First-principles data

## (110) GeSi2 surface (I41/amd), H-passivated thin film, t = 9.6 Å
r²SCAN results
electron affinity (EA): 3.58 eV

## (001) GeO6Ti2 surface (P42/mnm), film thickness 8.8 Å
HSE06 results
electron affinity (EA): 4.25 eV

## SnSe2, sheet
PBEsol results
electron affinity (EA): 5.24 eV

## K3H2F (Immm), (100) surface, 3.9 Å film
r²SCAN results
electron affinity (EA): 0.33 eV

## (11-20) Ca2Cl2Te surface (P-3m1), film thickness 9.0 Å
SCAN results
electron affinity (EA): 1.83 eV

## (010) ClO2SbSr surface (P21/m), film thickness 6.2 Å
r²SCAN+rVV10 results
electron affinity (EA): 1.68 eV

## (010) Ag2AuF6Ga surface (C2/m), film thickness 17.1 Å
WC results
electron affinity (EA): 4.95 eV

## (100) gadolinium indate surface (Pnma), film thickness 8.8 Å
r²SCAN results
electron affinity (EA): 3.68 eV

## (11-20) O6Rh2Sr surface (P-31m), film thickness 7.8 Å
HSE06 results
remark: doubtful: the cells may be in different spin or electronic states, so their differences needn't come from the stated change
electron affinity (EA): 5.80 eV

## (110) ordered Ba0.5Ca1.5Ge surface (Pmc21), film thickness 8.6 Å
HSE06 results
electron affinity (EA): 2.06 eV

## (100) ordered AlP0.4As0.6 surface (C2), film thickness 4.4 Å
PBEsol results
electron affinity (EA): 4.74 eV

## SrCuAs, (11-20) film, about 8 Å thick (on the ordered crystal's own axes), with P for the outermost As
r²SCAN results
electron affinity (EA): 2.56 eV